Calculated properties

Task: estimate the PBEsol result for InGaAlP3 [P3m1].
Answer: a 3.952 Å, c-axis length 9.725 Å, density ρ 3.843 g cm⁻³, average nearest-neighbour interatomic distance 2.387 Å, d$_{min}$(Al–first shell) 2.352 Å and maximum distance from Al to its first-shell neighbors 2.399 Å

Q: What does PBE give for 6H-BTO?
A: The a is 5.763 Å, the c-axis length is 14.05 Å, the density ρ is 5.750 g cm⁻³, the average nearest-neighbour interatomic distance is 2.154 Å, the d$_{min}$(Ti–first shell) is 1.967 Å and the maximum distance from Ti to its first-shell neighbors is 2.010 Å.
In experiments on it, a = 5.725, c = 13.967 Å (hexagonal) and the density is 5.806 g/cm³ (hexagonal).

Task: estimate the MACE-MPA-0 (machine-learned potential) result for hexagonal Nb$_2$TaN$_3$ [P$\bar{6}$m2, hexagonal] (uniaxial strain ε = -2% along [11$\bar{2}$0]).
Answer: strain energy per atom 7.222 meV atom⁻¹ and axial stress under uniaxial loading (tensile positive) -10.63 GPa

Q: What does MACE-MPA-0+D3(BJ) (machine-learned potential) give for HfSnO4 [P-4m2]?
A: The atomic volume is 11.3 Å³ per atom.

Task: estimate the PBE result for rhombohedral CeLi$_8$O$_6$ [R$\bar{3}$, rhombohedral].
Answer: hole effective mass (harmonic mean over directions) 2.221 m0

Task: estimate the PET-MAD-S 1.6 (machine-learned potential) result for ZrSnS4 [P-4m2] (remark: without LO-TO splitting).
Answer: top zone-centre optical mode 382 cm^-1

Task: estimate the PBE result for rhombohedral rhodium sesquioxide [R$\bar{3}$c, rhombohedral] (under biaxial strain of +0.75% in the (10$\bar{1}$0) plane).
Answer: atomic volume 11.0 Å³ per atom

Q: What does PBEsol give for rhombohedral copper indium telluride [R$\bar{3}$m, rhombohedral]?
A: The DOS within ~0.2 eV of E$_F$ is 0.594 states/eV per atom and the avg. Fermi velocity v$_F$ is 6.652 10⁵ m/s.